Within HSE06, BaSe₂ [I4/mcm, tetragonal] is found to have a computed minimum direct energy gap of 2.37 eV, a density of 5.17 g/cm3 and an energy relative to competing phases of 18 meV atom⁻¹. Measurements on BaSe2 (ThC2 type, C2/c) find a density of 4.94 g/cm³ (X-ray diffraction).

Within HSE06, LuYSc2O6 [Pmn21] is found to have a computed minimum direct energy gap of 6.41 eV.

Within r2SCAN+rVV10, CaCs₂Br₄ [I4/mmm, tetragonal] is found to have a computed minimum direct energy gap of 5.11 eV.

Within r2SCAN+rVV10, TcCr₂Li₄O₇ [P1, triclinic] is found to have a computed minimum direct energy gap of 1.99 eV.

wolframite-type MgWO4 [P2/c] was studied in r2SCAN, where its computed minimum direct energy gap equals 3.88 eV. Measurements on it find a band gap of 4.06 eV (wolframite, direct, optical absorption).

Within HSE06, Mg₃Ca₃Sb₄ [P3m1, trigonal] is found to have a computed minimum direct energy gap of 1.98 eV.

Within r2SCAN, InBr2 [I41/a] is found to have a computed minimum direct energy gap of 2.68 eV.

Within r2SCAN+D4, LuO(OH) [Pnma] is found to have a computed minimum direct energy gap of 4.77 eV.